(110)-oriented zinc-blende Si0.5Ge0.5 surface, 21.8 Å film, hydrogen-capped | LDA (remark: doubtful: it includes the strain energy of another functional's geometry) | surface energy relative to the bulk and H2 molecules 0.080 J/m²